DFT results

Formula; Case; Method; Remark; Initial-state part of the Mo 3d5/2 shift (relative to Mo bonded to 6 C in gaseous hexacarbonylmolybdenum) [eV]
a-SiO2 (4.1 OH/nm²); "Mo atom (in Cl3Mo; bonded to 3 Cl, and to 2 O of the surface) of the adsorbed product of the step O-H* + O-MoCl4* → (O)2MoCl3* + HCl (earlier: MoCl5 binds at O-H and loses Cl as HCl), coverage = 0.69/nm2"; r2SCAN ΔSCF on r2SCAN+rVV10 geometries; "not checked against measurements; one small patch, and a learned potential made the glass; the surface is metastable, as it has a lower form; the product may have lower forms; about the mean of a spin-split line; functionals disagree widely; less sure for a transition metal in a compound"; 4.31